| Crystal | Space group | Functional | Remark | Formation enthalpy [eV atom⁻¹] | observed |
|---|---|---|---|---|---|
| Pt3Cd2Cu | P-3m1 | PBEsol | - | -0.14 | - |
| BaAg2Sn | R-3m | HSE06 | - | -0.37 | - |
| GeSeS | P2/m, no. 10 | rVV10 | - | -0.18 | - |
| lead mercury sulfide (PbHg₄S₅) | Imm2, no. 44 | MACE-MPA-0 (machine-learned potential) | - | -0.16 | - |
| calcium gallium aluminum sulfide (CaGaAlS₄) | Cmcm, no. 63 | PET-OMat-S (machine-learned potential) | - | -1.22 | - |
| Al₅P₃BiSb | R3m, no. 160 | PBEsol | - | -0.26 | - |
| Ni-Rh-Zr compound NiRh₃Zr₈ | P422, no. 89 | r²SCAN | - | -0.53 | - |
| HfRh2Pt | P4/mmm | r²SCAN | - | -0.96 | - |
| IrSbP | P2₁/c, no. 14 | HSE06 | - | -0.74 | - |
| Al₂PSb | R3m, no. 160 | r2SCAN+SOC | - | -0.42 | - |
| yttrium zirconium nitride (YZr₃N₄) | Cmmm, no. 65 | PBEsol | - | -1.92 | - |
| barium gallium aluminum sulfide (BaGaAlS₄) | P4/nbm, no. 125 | r²SCAN | - | -1.58 | - |
| strontium magnesium thallium chloride (SrMgTl₂Cl₆) | R3̄, no. 148 | GAM | - | -1.69 | - |
| Ru-Al compound RuAl₂ | P4/mmm, no. 123 | SevenNet-l3i5 (machine-learned potential) | - | -0.59 | - |
| MgNbCo2 | P4/mmm | PET-OMat-S (machine-learned potential) | - | -0.07 | - |
| Ba₂CaSeO₆ | Fm3̄m, no. 225 | AM05 | - | -2.26 | - |
| sodium gold telluride (NaAuTe) | P6₃mc, no. 186 | PBEsol+D3(BJ) | doubtful: it relaxed to a cell whose proportions differ from the given one's by over 8% | -0.45 | - |
| strontium manganese rhodium phosphide (SrMnRhP₂) | I4̄m2, no. 119 | PBEsol | - | -0.95 | - |
| ZrTiN2 | P-6m2 | PBEsol | - | -1.83 | - |
| InGeAlTe₃ | P3m1, no. 156 | PBEsol | - | -0.22 | - |
| magnesium gold aluminum silicide (Mg₃AuAl₃Si₂) | P6̄2m, no. 189 | HSE06 | doubtful: it includes the strain energy of another functional's geometry | -0.26 | - |
| molybdenum tantalum tin selenide (MoTaSnSe₆) | P3m1, no. 156 | optB88-vdW | - | -0.44 | - |
| Au-Zn-Ga compound AuZnGa | P6̄2m, no. 189 | PET-OMat-S (machine-learned potential) | - | -0.15 | - |
| Mo-Ru-Al compound Mo₂RuAl₃ | P6₃/mmc, no. 194 | MACE-MPA-0 (machine-learned potential) | - | -0.27 | - |
| scandium yttrium gallium oxide (Sc₆YGaO₁₂) | R3̄, no. 148 | MACE-MPA-0 (machine-learned potential) | - | -3.46 | - |
| low-temperature orthorhombic NaCN | Pmmn, no. 59 | vdW-DF-cx | - | -0.27 | NaCN (Fm-3m): formation enthalpy -89.79 kJ/mol (298 K) |
| TiNiGe | P-62m | r2SCAN+rVV10 | - | -0.69 | - |
| CaScTiPt2 | I-4m2 | PET-OMAD-S (machine-learned potential) | - | -0.84 | - |
| magnesium zinc chloride (Mg₃ZnCl₈) | C2, no. 5 | PBEsol | - | -1.66 | - |
| RbAuS₂O₈ | P1̄, no. 2 | LDA | - | -1.57 | - |
| cesium rubidium magnesium hydride (Cs₂RbMg₃H₉) | R3̄m, no. 166 | HSE06 | - | -0.27 | - |
| tantalum titanium silicide (TaTi₃Si₄) | Pm, no. 6 | WC | - | -0.77 | - |